Formula	Symmetry	Case	Theory	Remark	E_vac − E_CBM [eV]	experimental value
chalcopyrite AgAlTe2	-	(110) surface plane, 6.6 Å thick layer	DFT (PBEsol)	-	4.81	-
α-SnO	P4/nmm	sheet, 4 layers	optB88-vdW	-	3.55	SnO (P4/nmm): electron affinity = 3.8 eV (printed film about 4 nm thick, UPS)
wurtzite MgTe	-	(11-20) surface plane, 6.8 Å thick layer	DFT-LDA	-	3.49	-
zinc-blende GaP	F-43m	(110) surface, 13.6 Å film	DFT (PBE)	-	4.27	electron affinity = 3.45 eV (single crystal, (110) face, cleaved surface, approximate preliminary value, photoemission)
SnPb2Se2Te	Immm	(100) surface, 8.7 Å film	WC	-	3.78	-
In2 Se1 Te1	R3m	two-dimensional crystal, 1 monolayer	r²SCAN+rVV10	doubtful	4.38	-
B1 SrS	-	(110) surface plane, 16.9 Å thick layer	DFT (PBEsol)	-	2.21	-
Pt1 S4 Sn1	P2/m	two-dimensional crystal, 4-layer stack	HSE06@PBE	-	4.71	-